{"formula": "vapor-phase conversion of RuOF4 and SiH2Cl2 into RuOClF3 and SiH2ClF by exchange of ligands", "xc": "ωB97X-D3(BJ)", "distance between the newly bonded Ru and Cl atoms in the first product [angstrom]": 2.20, "Mayer bond order of the first product's new ruthenium–chlorine bond": 1.06, "Hirshfeld charge of Ru in the first product [e]": 0.91, "Si–F internuclear separation for the new bond in the second-listed product [angstrom]": 1.59, "Mayer bond index for the Si-F bond formed in the second product": 1.11, "partial atomic charge of silicon in the second product (Hirshfeld method) [e]": 0.44}
{"formula": "Si2N2O", "sg": "Cmc21", "case": "P_{Si}–P_{Si}, charge +1, spin 1/2, about C1 symmetry, nucleus: P with 3 N at 1.66 to 1.67 Å, part of the defect and with the most spin", "xc": "r2SCAN on HSE06 geometries", "remark": "this charge is never the stable one", "local spin population from Voronoi analysis [electrons]": 0.470}
{"formula": "a-InGaO (In:Ga = 2:1)", "case": "O atom (neighbours Ga at 1.90 Å (which has 5 O), Ga at 1.99 Å (4 O), In at 2.13 Å (6 O), In at 2.43 Å (6 O); 2.79 Å from the defect) at an O vacancy (charge +2; the missing O was bonded to 1 In and 2 Ga; nearest metals Ga at 2.3 Å, Ga at 2.4 Å, In at 2.4 Å, Ga at 3.1 Å and Ga at 3.1 Å), spectral broadening 1 eV, measured ZnO peak used as the energy calibration standard", "xc": "r2SCAN with a full core hole", "remark": "not checked against measurements; a learned potential made the glass; the structure isn't a minimum in HSE06; includes a lasting rearrangement of the glass", "maximum cross-section σ_max of the 1st of 4 O K-edge absorption peaks [Mb]": 0.81, "peak absorption cross section at the oxygen K edge (2nd peak out of 4) [Mb]": 0.84, "σ_abs at the 3rd of 4 O K-edge peaks [Mb]": 0.89, "σ_peak (O K-edge, peak 4 of 4) [Mb]": 0.42}
{"formula": "Ge", "case": "Si_{Ge}–H_{i}, overall spin moment 0 μB when the defect charge is +1, 1 μB when it is 0", "xc": "DD-r2SCAN", "remark": "one charge is never the lowest (negative U); such barriers missed their lab check, and real ones can be far lower", "classical hole trapping barrier from configuration-coordinate potential energy curves, defect charge 0 before capture [eV]": 1.18}
{"formula": "a-InZnO (In:Zn = 1:2)", "case": "Zn atom (bonded to 4 O; 2.95 Å from the defect) at interstitial H (charge -1; as H on metal; nearest metals Zn at 1.8 Å, In at 2.0 Å, In at 2.1 Å, Zn at 2.9 Å and Zn at 2.9 Å)", "xc": "r2SCAN", "remark": "not checked against measurements; a learned potential made the glass; usually not the lowest form at this charge; includes a lasting rearrangement of the glass; without the cell's charged background, about 0.2 eV higher per unit of positive charge; with the core hole its sign may differ", "initial-state Zn 1s binding energy relative to the average for zinc in the defect-free film [eV]": -0.10, "Zn 1s BE shift (initial state only, same atom, defective minus pristine) [eV]": 0.08}
{"formula": "the reaction Co(iPr-amd)2(g) + 2 SiH4(g) → CoSi2(s) + 6 C2H4(g) + 4 HCN(g) + 7 H2(g)", "case": "iPr-amd: N,N'-diisopropylacetamidinate", "xc": "RPBE//rev-vdW-DF2", "remark": "this method missed its lab check, putting depositions too far uphill", "ΔEel for the reaction [eV]": 7.66, "ΔG at 200 °C with each gas at 1 bar [eV]": -3.75, "ΔG at 300 °C with each gas at 1 bar [eV]": -5.79, "ΔG at 400 °C with each gas at 1 bar [eV]": -7.83}
{"formula": "vapor-phase conversion of InH2Cl and AlH3 into InH3 and AlH2Cl by exchange of ligands", "xc": "r2SCAN-D4//ωB97X-D3(BJ)", "remark": "not checked against measurements", "H(products) − H(reactants) at 298 K [kJ mol⁻¹]": -39.2}
{"formula": "reaction Al(CH3)(Cp)* → Al(CH3)* + (Cp)* on Al/Ru-terminated RuAl(110)", "xc": "harmonic transition-state theory on rev-vdW-DF2", "remark": "this method missed its lab check on barriers; an adsorbate's ring lies on the surface, and has nearly left its metal", "log₁₀ of the forward rate constant kf (s⁻¹) at 200 °C": 12.0, "log₁₀ of the forward rate constant kf (s⁻¹) at 300 °C": 12.2, "log₁₀ of the forward rate constant kf (s⁻¹) at 400 °C": 12.3}